First-principles data

Q: What does HSE06 hybrid DFT give for FeNaClBr3 [P1] (on the lattice of AgFeClBr3)?
A: The calculated E_gap is 3.14 eV.

Task: estimate the GAM result for CoFeLa [Imma] (on the lattice of ScFeCo).
Answer: calculated E_gap 0.00 eV

Q: What does PBEsol+D3(BJ) give for ordered InTe0.25S0.75 [C2/m] (Cm order with 0% unlike pairs)?
A: The calculated E_gap is 0.84 eV.

Task: estimate the HSE06 hybrid DFT result for CsAs4N3O6 [P6/mmm] (+1.8% shear strain between [1-100] and [11-20]).
Answer: calculated E_gap 3.87 eV

Q: What does HSE06 hybrid DFT give for LaMn2SiN [Cmcm]?
A: The calculated E_gap is 0.15 eV.

Q: What does DFT (PBEsol) give for CoIr3Ru2 [Amm2]?
A: The calculated E_gap is 0.00 eV.

Q: What does TM give for B2 RuV [Pm-3m]?
A: The calculated E_gap is 0.00 eV.
In the lab, it shows a band gap of 0 eV (CsCl type, a metal, no gap).

Task: estimate the DFT (PBEsol) result for Sc2InAlN4 [P4mm] (remark: doubtful: the gap is so narrow that the bands may be crossed or inverted).
Answer: calculated E_gap 0.12 eV